the reactant complex of the gas-phase abstraction Al(CH3CH(CH3)O)(CH3)2 + Cl → Al(CH3CH(CH3)O)(CH2)(CH3) + HCl, doublet / ωB97M-V//ωB97X-D3(BJ) (remark: not checked against measurements) / enthalpy at 298 K relative to the separated reactants: -188.3 kJ/mol
SnF4(s) (space group I4/mmm), etch reaction SnF4(s) + 3 CF3COOH(g) → SnF(CF3COO)3(g) + 3 HF(g) / rev-vdW-DF2//r2SCAN+rVV10 (remark: only r2SCAN+rVV10 has a lab check's verdict) / overall reaction energy per atom removed: 1.24 eV
ordered Hf0.5Zr0.5O2 (space group Pc), substitutional N on the O site complexed with substitutional Al on the Zr site, polar orthorhombic phase, Hf and Zr in alternate (001) planes, charge +1, at a 3-fold site of O, C1 symmetry, atom: the defect's N, with 1 O, 1 Al and 1 Hf as neighbours / r2SCAN meta-GGA / on-site force constant (stiffest axis, with all other atoms held): 23.8 eV/Å² / on-site force constant (middle axis, with all other atoms held): 18.7 eV/Å² / on-site force constant (softest axis, with all other atoms held): 7.78 eV/Å²
reaction SiCl* → Cl* + Si* on Si-terminated TaSi2(10-12) precovered with 11.8 Si per nm², 1.53 nm² cell / r2SCAN+rVV10//rev-vdW-DF2 (remark: the same calculation in rev-vdW-DF2 missed its lab check on clean surfaces' barriers; the surface itself rearranges; the layer rearranges into a higher form than its reference, and a lower one may exist) / activation barrier from the adsorbed reactant: 0.81 eV / reverse activation barrier from the separately adsorbed products: 1.11 eV / energy of the transition state less that on the clean surface, both relative to the gas: 0.19 eV
In2O3 in the amorphous phase, O atom (bonded to 4 In at 2.10 to 2.49 Å) (the lower in coupling of 2 such), defect-free, quenched sample 6 / r2SCAN meta-GGA (remark: such values missed their lab check; a learned potential made the glass) / quadrupole coupling C_Q of ¹⁷O: 2.42 MHz / field-gradient asymmetry η: 0.80
hydroxylated α-Al2O3(0001), with 15.3 bridging OH per nm², band of the bend of OH bonded to two Al (the 3rd highest in wavenumber of 3 such; 2 modes per cell) at the reacting site after the step Ru(dmbd)(CO)3 → Ru(dmbd)(CO)2* + CO (dmbd = 2,3-dimethylbutadiene), 1.4 nm² cell / rev-vdW-DF2 (remark: such values missed their lab check in r2SCAN+rVV10; the product may have lower forms; less sure, as it couples to atoms that were held) / harmonic wavenumber (intensity-weighted mean): 759 cm-1
silicon nitride Si-N scission by OH⁻ with N(CH3)4⁺ (aqueous, cluster model Si(NHSiH3)(NH2)2-NHSiH3), 3 further explicit waters, etchant at 1 mol/L, its parts already together, associative path / r2SCAN-D4/SMD//B3LYP-D4 (remark: this method missed its lab check) / Gibbs energy of the reactant complex relative to the separated reactants (25 °C): 20.5 kJ/mol / Gibbs energy of the first transition state relative to the separated reactants (Si-O forms, 25 °C): 49.5 kJ/mol / Gibbs energy of the first intermediate relative to the separated reactants (adduct, 25 °C): 24.5 kJ/mol / Gibbs energy of the second transition state relative to the separated reactants (H transfer, 25 °C): 46.2 kJ/mol / Gibbs energy of the second intermediate relative to the separated reactants (adduct, 25 °C): 49.0 kJ/mol / Gibbs energy of the third intermediate relative to the separated reactants (adduct, 25 °C): 45.5 kJ/mol
Ru(0001) (clean), band of the O-C stretch of CH bonded to two C and O (mixed with the C-C stretch of CH3 bonded to C; rock of CH3 bonded to C; one mode per cell) at the reacting site after the step AlMe2(OiPr) → AlMe(OiPr)* + Me*, 1.0 nm² cell / r2SCAN+rVV10 (remark: the product may have lower forms) / mean length of the stretching bonds: 1.438 Å / Cartesian force constant between the bond's two atoms (along the bond): 14.3 eV/Å² / share of the named motion in the band: 49 %
reaction AlH3(N(CH3)3)* → AlH2(N(CH3)3)* + H* on Rh(111) precovered with 1.3 hfac per nm², 1.57 nm² cell, hfac: hexafluoroacetylacetonate / harmonic transition-state theory on optB88-vdW//rev-vdW-DF2 (remark: the same calculation in rev-vdW-DF2 missed its lab check on clean surfaces' barriers; may be too fast, as any rise to the separated fragments isn't counted) / log10 of the reaction probability per collision from the gas (300 °C, if the layer doesn't block it): 0.0
aqueous cleavage of the Hf-O bond of Hf(OH)3-OY(OH)2(H2O) (a cluster model of doped or mixed HfO2) by F⁻, 3 further explicit waters, etchant at 1 mol/L, a path on which the metal first binds the new group / ωB97M-V/C-PCM//B3LYP-D4 (remark: this method missed its lab check; the change with temperature is unreliable; the metal has fewer neighbors than in many solids, so may react far more easily than its film; the metal may hold too few waters; ωB97M-V's barriers on metals are below measured ones; forms with a further bridge, which can be much lower, were left out) / log10 of the Eyring rate per bond in s⁻¹ (80 °C, 1 mol/L of etchant): 5.6
the reaction HI* → H* + I* on Si-terminated NiSi2(111) precovered with 6.9 I per nm², 1.15 nm² cell / RPBE//rev-vdW-DF2 (remark: not checked against measurements; an adsorbed state may be short-lived) / reaction energy (each species adsorbed separately): -0.47 eV
Al on Ga's site with added H near the interface of amorphous Al2O3 on β-Ga2O3(-201), 7.0 Å into the β-Ga2O3 from interface 1 / r2SCAN meta-GGA (remark: one site in one model; its depth differs with its charge; not checked against measurements) / passivation reaction energy (negative if exothermic) exchanging atoms with H2 molecules (Fermi level at mid-gap of β-Ga2O3): -0.62 eV
monoclinic HfO2, substitutional vanadium on the Hf site, charge -1, spin 1, about C1 symmetry, nucleus: O with 1 V at 2.02 Å and 2 Hf at 2.02 to 2.10 Å, 2.02 Å from the atom with the most spin / HSE06 hybrid DFT / isotropic ¹⁷O hyperfine coupling a: 1.19 MHz / axial ¹⁷O hyperfine coupling b (A∥ = a + 2b): -1.17 MHz / quadrupole coupling eQVzz/h of ¹⁷O: -1.40 MHz / field-gradient asymmetry η: 0.85 / net spin on the atom (in its Voronoi cell): 0.014 electrons / net p spin on the atom (in its PAW sphere): -0.003 electrons
addition MoO2Br2(g) + HF(g) → MoO(OH)Br2F(g) / transition-state theory with Eckart tunneling on PBE0-D3(BJ)//ωB97X-D3(BJ) (remark: not checked against measurements; may be far slower at low pressure) / log10 of the rate constant in cm³ molecule⁻¹ s⁻¹ (100 °C, high-pressure limit): -21.1 / log10 of the rate constant in cm³ molecule⁻¹ s⁻¹ (200 °C, high-pressure limit): -19.5 / log10 of the rate constant in cm³ molecule⁻¹ s⁻¹ (300 °C, high-pressure limit): -18.4 / log10 of the rate constant in cm³ molecule⁻¹ s⁻¹ (400 °C, high-pressure limit): -17.6
a 3-atom Co cluster on bare monoclinic WO3(001), unreacted with the surface / DFT (PBEsol) (remark: the same calculation in r2SCAN+rVV10 missed its lab check; may include a change of the surface itself; an atom lies within the surface) / energy of the heaped or upright form less the flat-lying form: 0.62 eV
HfSiO4 (space group I41/amd), La on Hf's site next to a vacancy of O, charge 0, spin 1/2, about Cs symmetry, nucleus: O with 1 Si at 1.61 Å and 2 Hf at 2.21 to 2.25 Å, 1.61 Å from the atom with the most spin / DD-PBE0 on HSE06 geometries (remark: this charge is never the stable one) / isotropic ¹⁷O hyperfine coupling a: -58.3 MHz / axial ¹⁷O hyperfine coupling b (A∥ = a + 2b): -14.2 MHz / quadrupole coupling eQVzz/h of ¹⁷O: 3.64 MHz / net spin on the atom (in its Voronoi cell): 0.089 electrons